O6Sn2TiZr in P4/mmm, no. 123 / SevenNet-l3i5 (machine-learned potential) / ΔEf: -2.2 eV atom⁻¹
AlS4Ta in Cmmm, no. 65, uniaxial strain ∥ [100]: -1% / DFT (PBEsol) / maximum distance from S to its first-shell neighbors: 2.533 angstrom / average Poisson strain: 0.148 %